Simulation summary

We ran RPBE//r2SCAN+rVV10 on the etch step Cl2(g) → Cl (on a further H) + Cl (on the site's own Si and its neighbour Si), with the surface's Si-Si (the named bond) and Si-H parted, which frees HCl (the first reaction of Cl2 near the Si-Si chain bond of (*Si)(*SiH)SiCl2; once the site has reacted with 1 HCl) on (110) surface of silicon with every outermost atom terminated by a single hydrogen atom (simulation box with 1.25 nm² in-plane area) (remark: not checked against measurements) and found that its energy of adsorption before reaction (negative = favourable) is 0.11 eV and its ΔE (separated reactants → product) is 0.01 eV.